Calculated properties

* otherwise H-covered Si(001)-2×1 with rebonded SB steps, reaction Si3H8(g) → SiH(SiH3)2* + H* (dissociative adsorption) at the two atoms of the upper terrace's last dimer (bare Si and bare Si), 4.73 nm² cell: RPBE//r2SCAN+rVV10 (remark: r2SCAN+rVV10 missed its lab check on barriers) transition-state energy relative to the adsorbed state -0.08 eV, transition-state energy relative to the separated reactants 0.26 eV, reverse barrier 1.94 eV, overall barrier height, largest energy difference between any state and a later, higher one 0.34 eV
* α-cristobalite SiO2(101) surface with a single-silanol density of 4.9 nm⁻², reaction O-SiMe3* + O → O-SiMe2(CH2)* + OH (hydrogen abstraction by a radical; following O-H* + SiMe3(NMe2) → O-SiMe3* + HNMe2; the grafted Si is bonded to one O of the surface), 1.63 nm² slab cell: HSE06-D3(BJ)//r2SCAN+rVV10 (remark: not checked against measurements) transition-state energy relative to the adsorbed state 0.17 eV, transition-state energy relative to the separated reactants 0.17 eV, reverse barrier from the adsorbed products 0.32 eV, overall energy barrier including desorption (largest rise from any state to a later one) 0.17 eV